{"formula": "Nb solute at the Σ5(210)[001] STGB in bcc Mo", "case": "on the most open Mo site of the GB, 1 solute/0.89 nm²", "xc": "r²SCAN", "remark": "this method missed its lab check", "impurity segregation energy with respect to the substitutional position in bulk Mo (negative = attractive) [eV]": -0.23}